| Compound | Space group | Case | Functional | Remark | Result |
|---|---|---|---|---|---|
| Ca$_3$AsN | Pnma | Ca vacancy, 8d: 0.22, 0.02, 0.72 | r2SCAN with HSE06 band edges | further charges may be stable | N$_{unpaired}$ (q = -1) 1; N$_{unpaired}$ (q = -2) 0.00 |
| B2 GaCo(111) surface | Pm-3m | top layer half a plane of Co, then Ga | r2SCAN | - | surface energy per unit area 1.79 J/m^2 |